Simulation summary

- (100) surface of Si$_{0.5}$Ge$_{0.5}$ in the 2×1 reconstruction with one H at each end of every dimer, etch step (*Ge)(*Si)(*SiH)GeF + HF(g) + H2O(g) → (*Ge)(*Si)GeF2 + *SiH2 + H2O(g) (HF breaking the Ge-Si dimer bond, with H2O as the proton's relay), reacting Ge with initial Ge–F 1.77 Å, Ge–Si 2.40 and 2.46 Å and Ge–Ge 2.44 Å, 2.46 Å bond cleaved, 1.22 nm² supercell: r2SCAN+rVV10 (remark: one random arrangement of the alloy) Ge-F distance at the transition state (a bond that the reaction forms) 1.90 Å, O-H distance at the transition state (a bond that the reaction forms) 1.10 Å, Si-H distance at the transition state (a bond that the reaction forms) 2.17 Å, F-H distance at the transition state (a bond that the reaction breaks) 1.26 Å, O-H distance at the transition state (a bond that the reaction breaks) 1.02 Å, Ge-Si distance at the transition state (a bond that the reaction breaks) 3.31 Å
- Ge(111) surface with each topmost Ge atom bonded to one H atom, etch step (*Ge)GeCl3 + HF(g) → *GeH + GeCl3F(g) (HF breaking the last Ge-Ge back bond), 1.25 nm² supercell: r2SCAN+rVV10 Ge-F distance at the transition state (a bond that the reaction forms) 1.99 Å, Ge-H distance at the transition state (a bond that the reaction forms) 1.77 Å, F-H distance at the transition state (a bond that the reaction breaks) 1.35 Å, Ge-Ge distance at the transition state (a bond that the reaction breaks) 2.90 Å, lower bound on the transition state's imaginary frequency 994 cm-1